DFT results

HSE run on In4AlP3SbAs in #9, ordered, space group P1, 100% unlike pairs finished: calculated band gap = 1.17 eV
r²SCAN run on Y2Fe3CoGe4 in #21 finished: DOS within ~0.2 eV of E_F = 0.677 states/eV per atom, spin polarisation near the Fermi level = -34.92 %, maximum local spin moment = 2.363 Bohr magnetons